Relaxed structures from a DFT study of O on Sb's site at the Sb core of the 30° Shockley partial in AlSb (F-43m)

They can include metastable forms and reference structures, such as a clean host or a free molecule. Learned potentials proposed many of the starting structures, and made any amorphous part.

The defect in the dipole's cell (Al288OSb287, charge -3), relaxed in r2SCAN:
576
Lattice="23.3494 -21.4254 1.0394 22.1577 21.4254 -0.9375 0 0 17.4789" pbc="T T T"
Sb 13.609 10.224 -0.402
Al 16.146 11.114 -0.262
Al 31.304 11.204 -0.307
Sb 18.715 6.668 -0.22
Sb 26.313 6.684 -0.176
Al 21.244 7.559 -0.177
Al 28.826 7.586 -0.23
Sb 21.232 10.236 -0.186
Sb 28.803 10.261 -0.226
Al 23.76 11.136 -0.174
Sb 16.182 13.801 -0.23
Al 26.307 14.722 -0.151
Al 26.378 4.008 -0.122
Sb 23.781 13.811 -0.127
Al 18.721 14.692 -0.147
Sb 18.79 17.37 -0.051
Sb 26.357 17.389 -0.056
Al 16.477 0.417 0.041
Al 21.332 18.277 -0.018
Sb 13.992 -0.465 0.102
Al 29.264 -3.119 0.247
Al 14.129 -3.12 0.254
Sb 31.912 -7.57 0.42
Sb 34.463 -3.909 0.416
Al 34.444 -6.618 0.522
Al 11.661 -6.666 0.574
Sb 11.64 -4 0.635
Sb 9.15 -7.563 0.683
Al 6.711 -3.072 0.818
Al 37.025 -3.062 0.915
Sb 44.877 -0.466 1.184
Al 4.545 0.399 1.178
Al 42.39 0.451 1.243
Sb 7.075 -0.464 1.279
Sb 37.193 -0.398 1.375
Sb 4.673 3.091 1.366
Al 7.276 3.851 1.517
Al 37.576 4.096 1.623
Sb 7.279 6.576 1.557
Al 11.783 -0.044 1.75
Sb 37.615 6.76 1.662
Al 9.803 7.514 1.695
Sb 12.23 2.768 1.77
Sb 35.068 3.27 1.815
Sb 14.839 6.534 1.849
Al 32.583 7.642 1.812
Sb 32.569 10.3 1.843
Al 12.342 11.156 1.754
Al 14.801 3.793 1.917
Sb 30.091 6.692 1.944
Al 17.377 7.487 1.946
Sb 17.401 10.187 1.931
Sb 20.067 3.11 2.046
Al 30.151 4.015 2.005
Sb 22.529 6.678 2.012
Al 25.05 7.578 2.008
Sb 25.034 10.256 2.004
Al 19.937 11.098 1.994
Al 27.555 11.173 1.967
Sb 19.97 13.783 2.038
Sb 27.579 13.851 2.015
Sb 32.737 -0.448 2.118
Sb 27.646 3.112 2.067
Al 22.585 4.002 2.069
Al 22.502 14.688 2.062
Al 25.088 18.278 2.14
Sb 17.748 -0.463 2.229
Sb 25.29 -0.46 2.209
Al 20.235 0.439 2.205
Al 27.8 0.437 2.175
Sb 22.559 17.364 2.158
Sb 20.403 -18.294 2.407
Al 22.934 -17.399 2.377
Al 22.99 -6.691 2.442
Sb 22.925 -4.017 2.36
Al 17.866 -3.132 2.366
Al 25.445 -3.133 2.371
Sb 22.998 -14.72 2.452
Al 17.974 -13.798 2.511
Al 25.534 -13.839 2.47
Sb 25.552 -11.157 2.488
Sb 17.977 -11.129 2.532
Al 28.092 -10.286 2.546
Al 20.496 -10.247 2.483
Sb 20.47 -7.575 2.456
Sb 28.076 -7.601 2.502
Al 15.433 -6.684 2.525
Sb 15.371 -4.024 2.455
Sb 30.562 -4.015 2.475
Al 33.087 -3.075 2.531
Al 30.606 -6.696 2.58
Al 35.052 0.729 2.621
Sb 33.167 -11.203 2.686
Al 12.939 -10.271 2.66
Sb 12.94 -7.62 2.682
Sb 35.714 -7.565 2.739
O 10.399 -0.928 2.71
Al 10.408 -2.783 2.762
Al 7.941 -6.625 2.892
Al 38.263 -6.705 2.982
Sb 7.959 -3.942 2.983
Sb 38.323 -4.022 3.076
Al 40.888 -3.143 3.181
Sb 3.067 -0.469 3.231
Al 0.59 0.453 3.297
Sb 41.145 -0.471 3.414
Al 38.65 0.407 3.516
Al 8.972 -0.053 3.655
Sb 8.623 2.782 3.669
Sb 38.798 3.112 3.758
Al 11.083 3.854 3.921
Sb 11.086 6.571 3.892
Al 36.362 7.643 3.87
Al 33.864 4.196 4.01
Sb 33.825 6.835 4.004
Al 13.604 7.517 4.005
Sb 13.612 10.223 3.958
Al 31.308 11.168 4.049
Sb 13.743 -0.496 4.141
Sb 16.206 3.053 4.132
Sb 18.7 6.646 4.143
Al 28.827 7.584 4.134
Sb 28.799 10.254 4.138
Al 16.145 11.12 4.102
Sb 16.173 13.81 4.139
Sb 31.421 3.117 4.177
Al 18.734 3.965 4.2
Al 26.374 4.002 4.244
Sb 26.315 6.678 4.19
Al 21.23 7.543 4.185
Sb 21.222 10.222 4.179
Al 23.748 11.122 4.19
Sb 23.763 13.795 4.235
Al 18.713 14.694 4.225
Al 26.286 14.702 4.209
Al 16.271 0.37 4.295
Al 31.513 0.419 4.327
Sb 23.863 3.108 4.264
Sb 18.773 17.374 4.33
Sb 26.313 17.365 4.302
Sb 21.512 -0.455 4.397
Sb 29.014 -0.459 4.404
Al 24.016 0.435 4.385
Al 21.315 18.28 4.356
Al 21.645 -3.126 4.533
Sb 24.18 -18.295 4.555
Al 19.147 -17.397 4.608
Al 26.738 -17.418 4.574
Al 21.737 -13.826 4.643
Sb 24.26 -7.586 4.638
Al 19.204 -6.683 4.642
Sb 19.138 -4.015 4.562
Sb 26.728 -4.03 4.58
Al 14.093 -3.089 4.63
Al 29.252 -3.124 4.625
Sb 19.213 -14.716 4.68
Sb 26.797 -14.734 4.652
Al 29.355 -13.887 4.741
Sb 29.372 -11.187 4.741
Sb 21.752 -11.147 4.667
Al 24.28 -10.264 4.667
Al 16.717 -10.238 4.727
Sb 16.694 -7.573 4.706
Al 26.79 -6.708 4.669
Sb 14.204 -11.126 4.835
Al 31.905 -10.276 4.848
Sb 31.917 -7.573 4.788
Al 11.645 -6.693 4.832
Sb 11.618 -4.034 4.811
Sb 34.481 -3.91 4.781
Al 34.45 -6.621 4.888
Sb 9.145 -7.598 5.039
Al 6.652 -3.1 5.203
Al 35.109 0.728 5.238
Al 37.064 -3.097 5.265
Sb 6.794 -0.445 5.363
Al 4.327 0.449 5.408
Sb 44.829 -0.462 5.577
Sb 37.422 -0.467 5.727
Al 42.333 0.446 5.651
Sb 4.652 3.11 5.71
Al 7.28 3.837 5.79
Sb 7.275 6.567 5.867
Al 37.6 4.099 5.963
Sb 37.622 6.762 6.033
Al 9.805 7.491 6.048
Sb 35.11 3.247 6.139
Al 12.342 11.148 6.119
Sb 12.432 3.027 6.171
Sb 14.903 6.658 6.222
Al 32.578 7.655 6.217
Sb 32.565 10.311 6.228
Sb 10.216 -0.553 6.272
Al 14.936 3.969 6.297
Al 30.142 4.021 6.344
Sb 30.086 6.698 6.313
Al 17.432 7.55 6.316
Sb 17.427 10.233 6.297
Al 27.532 11.132 6.335
Al 12.694 0.346 6.44
Sb 20.048 3.103 6.407
Sb 27.639 3.113 6.436
Al 22.572 3.988 6.434
Sb 22.515 6.665 6.377
Al 25.037 7.559 6.373
Sb 25.013 10.232 6.371
Al 19.959 11.121 6.362
Sb 19.982 13.799 6.404
Sb 27.53 13.799 6.379
Al 22.512 14.697 6.429
Sb 17.652 -0.457 6.507
Sb 32.952 -0.388 6.471
Al 20.168 0.429 6.533
Sb 22.563 17.372 6.524
Al 25.09 18.286 6.506
Sb 25.263 -0.464 6.596
Al 27.761 0.438 6.575
Al 22.919 -17.397 6.746
Sb 22.918 -4.018 6.735
Al 17.849 -3.118 6.73
Al 25.437 -3.135 6.744
Sb 20.387 -18.297 6.78
Sb 22.993 -14.718 6.822
Al 25.53 -13.835 6.832
Sb 20.467 -7.573 6.832
Al 22.986 -6.691 6.815
Sb 15.358 -4.021 6.804
Sb 30.587 -3.993 6.839
Al 17.978 -13.793 6.879
Sb 25.553 -11.152 6.855
Sb 17.975 -11.124 6.906
Al 28.094 -10.277 6.907
Al 20.494 -10.245 6.856
Sb 28.086 -7.59 6.868
Al 15.415 -6.682 6.887
Al 30.619 -6.681 6.945
Al 33.119 -3.041 6.888
Sb 33.169 -11.22 7.049
Al 12.927 -10.234 7.022
Sb 12.906 -7.574 7.012
Al 10.365 -3.124 6.993
Sb 35.711 -7.57 7.109
Al 7.882 -6.711 7.243
Sb 7.884 -4.061 7.328
Al 38.257 -6.704 7.361
Sb 38.305 -4.018 7.473
Al 40.867 -3.134 7.565
Sb 3.082 -0.46 7.594
Al 8.119 0.356 7.634
Al 0.605 0.451 7.661
Sb 41.057 -0.454 7.836
Al 38.553 0.484 7.974
Sb 8.505 3.018 8.04
Sb 38.78 3.163 8.145
Al 36.357 7.648 8.237
Al 11.084 3.864 8.304
Sb 11.076 6.584 8.271
Sb 13.613 10.237 8.332
Al 33.863 4.075 8.355
Sb 33.849 6.747 8.364
Al 13.602 7.535 8.382
Al 31.297 11.184 8.421
Sb 16.256 3.103 8.516
Sb 31.386 3.144 8.537
Sb 18.723 6.674 8.517
Al 28.821 7.575 8.507
Sb 28.795 10.246 8.509
Al 16.152 11.124 8.473
Sb 16.184 13.809 8.507
Al 31.598 0.478 8.616
Sb 23.856 3.104 8.633
Al 18.773 3.995 8.581
Al 26.37 4.001 8.615
Sb 26.306 6.675 8.561
Al 21.248 7.559 8.559
Sb 21.23 10.236 8.551
Al 23.755 11.129 8.562
Sb 23.765 13.804 8.607
Al 18.724 14.697 8.592
Al 26.286 14.707 8.579
Sb 13.936 -0.463 8.725
Sb 21.454 -0.454 8.748
Sb 29.09 -0.449 8.741
Al 16.424 0.426 8.705
Sb 18.79 17.375 8.691
Sb 26.325 17.376 8.668
Al 21.332 18.281 8.728
Al 23.969 0.429 8.753
Sb 24.18 -18.295 8.915
Al 26.731 -17.404 8.929
Sb 19.118 -4.008 8.929
Sb 26.738 -4.021 8.946
Al 21.628 -3.124 8.903
Al 19.146 -17.389 8.984
Sb 26.796 -14.724 9.015
Al 21.737 -13.823 9.015
Sb 21.755 -11.145 9.038
Al 24.283 -10.261 9.036
Sb 24.266 -7.583 9.006
Al 19.186 -6.68 9.011
Al 26.796 -6.7 9.035
Al 14.083 -3.123 8.977
Al 29.265 -3.118 8.986
Sb 19.213 -14.71 9.053
Al 29.358 -13.892 9.073
Sb 29.373 -11.19 9.094
Al 16.704 -10.236 9.098
Sb 16.672 -7.568 9.076
Sb 14.182 -11.107 9.205
Al 31.907 -10.277 9.206
Sb 31.915 -7.574 9.154
Al 11.65 -6.687 9.21
Sb 11.602 -4.038 9.19
Sb 34.466 -3.91 9.155
Al 34.446 -6.62 9.258
Sb 9.14 -7.59 9.402
Al 6.682 -3.123 9.554
Al 37.029 -3.062 9.657
Sb 6.769 -0.453 9.801
Al 4.308 0.457 9.806
Sb 44.882 -0.464 9.951
Al 42.392 0.447 9.998
Sb 37.204 -0.399 10.123
Sb 4.623 3.127 10.08
Al 7.209 3.968 10.18
Sb 7.252 6.661 10.252
Al 37.576 4.104 10.368
Sb 37.611 6.771 10.411
Al 9.804 7.526 10.421
Al 12.346 11.165 10.492
Sb 12.431 3.05 10.554
Sb 35.069 3.274 10.557
Sb 14.908 6.671 10.594
Al 32.582 7.65 10.552
Sb 32.565 10.309 10.582
Sb 10.261 -0.58 10.654
Al 14.945 3.984 10.67
Al 30.149 4.017 10.745
Sb 30.09 6.695 10.684
Al 17.439 7.561 10.689
Al 25.043 7.564 10.748
Sb 17.431 10.244 10.672
Sb 25.018 10.237 10.743
Al 19.964 11.131 10.735
Al 27.535 11.137 10.704
Sb 27.534 13.804 10.747
Sb 20.065 3.112 10.788
Sb 27.643 3.113 10.805
Al 22.584 3.996 10.809
Sb 22.524 6.672 10.752
Sb 19.986 13.809 10.78
Al 22.518 14.705 10.805
Sb 25.278 -0.461 10.941
Sb 17.687 -0.445 10.939
Sb 32.743 -0.446 10.857
Al 12.655 0.385 10.921
Al 20.194 0.437 10.931
Al 27.791 0.437 10.911
Sb 22.577 17.38 10.902
Al 25.11 18.29 10.883
Sb 20.4 -18.295 11.144
Al 22.927 -17.396 11.111
Sb 22.92 -4.016 11.097
Al 17.841 -3.114 11.105
Al 25.441 -3.134 11.109
Sb 22.999 -14.718 11.189
Al 25.533 -13.833 11.203
Sb 25.553 -11.153 11.224
Al 20.494 -10.246 11.225
Sb 20.465 -7.572 11.195
Sb 28.079 -7.599 11.233
Al 22.986 -6.691 11.181
Sb 15.339 -4.005 11.181
Sb 30.564 -4.015 11.213
Al 17.974 -13.795 11.253
Sb 17.973 -11.126 11.273
Al 28.093 -10.283 11.266
Al 15.401 -6.671 11.263
Al 30.61 -6.696 11.314
Al 33.09 -3.075 11.269
Sb 33.171 -11.194 11.42
Al 12.917 -10.206 11.406
Sb 12.883 -7.536 11.419
Al 10.38 -3.081 11.4
Al 35.057 0.73 11.361
Sb 35.719 -7.558 11.478
Al 7.888 -6.711 11.61
Al 38.269 -6.7 11.723
Sb 7.91 -4.063 11.691
Sb 38.329 -4.018 11.819
Al 40.896 -3.14 11.928
Sb 3.114 -0.455 12.017
Al 8.227 0.411 11.965
Al 0.62 0.448 12.069
Sb 41.161 -0.47 12.175
Al 38.662 0.406 12.266
Sb 8.492 3.078 12.376
Sb 38.804 3.112 12.498
Sb 11.076 6.614 12.642
Al 36.352 7.674 12.61
Al 11.075 3.903 12.67
Sb 33.823 6.844 12.746
Sb 13.616 10.248 12.704
Al 33.864 4.202 12.751
Al 13.607 7.547 12.756
Al 16.154 11.137 12.846
Al 31.311 11.178 12.793
Sb 16.253 3.111 12.892
Sb 31.421 3.121 12.917
Sb 18.723 6.676 12.889
Sb 26.315 6.679 12.932
Al 21.25 7.562 12.931
Al 28.829 7.587 12.876
Sb 21.235 10.24 12.921
Sb 28.801 10.258 12.879
Al 23.761 11.135 12.934
Sb 16.182 13.824 12.883
Sb 23.862 3.108 13.007
Al 18.776 3.997 12.956
Al 26.373 4.003 12.986
Sb 23.779 13.81 12.979
Al 18.725 14.704 12.97
Al 26.304 14.714 12.952
Sb 26.357 17.385 13.044
Sb 21.494 -0.452 13.124
Sb 29.012 -0.459 13.138
Al 16.412 0.438 13.124
Al 24.005 0.433 13.117
Al 31.512 0.421 13.062
Sb 18.79 17.383 13.075
Al 21.337 18.287 13.106
Sb 13.916 -0.463 13.156
Sb 24.171 -18.294 13.291
Al 26.716 -17.401 13.307
Sb 19.128 -4.01 13.291
Sb 26.73 -4.034 13.317
Al 21.639 -3.124 13.268
Al 19.155 -17.398 13.351
Sb 19.22 -14.717 13.419
Sb 26.791 -14.72 13.392
Al 21.744 -13.829 13.386
Sb 21.757 -11.15 13.405
Al 24.286 -10.266 13.408
Sb 16.678 -7.567 13.438
Sb 24.262 -7.588 13.375
Al 19.193 -6.68 13.377
Al 26.795 -6.714 13.408
Al 14.082 -3.122 13.378
Al 29.252 -3.124 13.361
Al 29.337 -13.843 13.463
Sb 29.366 -11.156 13.473
Al 16.71 -10.231 13.464
Sb 31.919 -7.565 13.525
Sb 34.482 -3.908 13.52
Sb 14.184 -11.085 13.577
Al 31.908 -10.266 13.582
Al 11.627 -6.618 13.63
Al 34.453 -6.618 13.629
Sb 11.57 -3.942 13.643
Sb 9.142 -7.587 13.777
Al 6.728 -3.135 13.923
Al 37.066 -3.096 14.006
Al 35.106 0.73 13.977
Sb 6.954 -0.469 14.156
Al 4.455 0.44 14.195
Sb 44.881 -0.458 14.358
Al 42.369 0.445 14.411
Sb 4.634 3.123 14.442
Sb 37.417 -0.466 14.467
Al 7.192 3.998 14.531
Sb 7.25 6.681 14.619
Al 37.601 4.101 14.696
Sb 37.623 6.764 14.759
Al 9.802 7.532 14.797
Sb 12.402 3.06 14.922
Sb 35.111 3.248 14.877
Al 12.345 11.161 14.868
Al 14.928 3.976 15.041
Sb 14.902 6.665 14.968
Al 32.578 7.666 14.96
Sb 17.431 10.24 15.04
Sb 32.564 10.325 14.975
Al 30.143 4.025 15.084
Sb 22.524 6.674 15.123
Sb 30.088 6.704 15.056
Al 17.433 7.557 15.059
Al 25.045 7.568 15.117
Sb 25.023 10.243 15.115
Al 19.965 11.128 15.104
Al 27.542 11.147 15.077
Sb 19.996 13.807 15.148
Sb 27.549 13.817 15.125
Sb 32.949 -0.387 15.209
Sb 20.062 3.11 15.163
Sb 27.64 3.115 15.176
Al 22.583 3.997 15.183
Al 22.529 14.708 15.175
Sb 17.715 -0.456 15.315
Sb 25.263 -0.465 15.327
Al 20.216 0.436 15.299
Al 27.761 0.439 15.309
Sb 22.598 17.384 15.268
Al 25.135 18.299 15.256
Al 12.696 0.411 15.363
Sb 20.399 -18.296 15.525
Al 22.934 -17.403 15.497
Sb 15.367 -4.03 15.547
Sb 22.92 -4.019 15.467
Al 17.861 -3.124 15.473
Al 25.439 -3.137 15.479
Sb 23.002 -14.722 15.567
Al 17.98 -13.793 15.614
Al 25.539 -13.839 15.587
Sb 25.558 -11.156 15.601
Sb 17.977 -11.125 15.637
Al 20.497 -10.247 15.591
Sb 20.468 -7.575 15.561
Sb 28.088 -7.595 15.613
Al 15.416 -6.688 15.633
Al 22.988 -6.692 15.55
Sb 30.586 -3.993 15.578
Al 33.118 -3.04 15.627
Al 28.098 -10.284 15.661
Al 30.619 -6.681 15.685
Sb 33.169 -11.19 15.794
Al 12.917 -10.196 15.781
Sb 12.887 -7.523 15.802
Sb 35.714 -7.561 15.853
Al 7.904 -6.693 15.989
Al 10.425 -3.091 15.956
Al 38.26 -6.7 16.105
Sb 7.928 -4.039 16.091
Sb 38.307 -4.015 16.214
Al 40.87 -3.133 16.304
Sb 3.235 -0.454 16.406
Al 0.715 0.439 16.434
Al 8.096 0.416 16.458
Sb 10.546 -0.505 16.619
Sb 41.052 -0.453 16.57
Al 38.549 0.486 16.708
Sb 8.444 3.085 16.718
Sb 38.782 3.164 16.879
Sb 11.059 6.591 17.011
Al 36.361 7.633 16.966
Al 11.025 3.875 17.053
Al 33.862 4.073 17.092
Sb 33.85 6.744 17.101
Al 13.588 7.517 17.132
Sb 16.238 3.081 17.258
Sb 31.386 3.143 17.275
Al 18.758 3.991 17.328
Al 31.596 0.477 17.354
Sb 23.867 3.108 17.377
Sb 21.492 -0.455 17.503
Sb 29.088 -0.45 17.478
Al 23.996 0.433 17.498
Al 21.642 -3.127 17.641
Sb 24.203 -18.3 17.668
Al 19.15 -17.389 17.724
Al 26.757 -17.424 17.7
Sb 24.266 -7.583 17.744
Al 19.198 -6.688 17.745
Sb 19.135 -4.019 17.664
Sb 26.738 -4.023 17.685
Sb 19.214 -14.71 17.789
Sb 26.806 -14.74 17.771
Al 21.739 -13.824 17.755
Sb 21.756 -11.145 17.775
Al 24.285 -10.262 17.778
Al 16.712 -10.245 17.833
Sb 16.686 -7.579 17.81
Al 26.796 -6.703 17.777
Al 29.363 -13.898 17.874
Sb 29.374 -11.195 17.862
Sb 14.193 -11.126 17.927
Al 31.904 -10.272 17.959
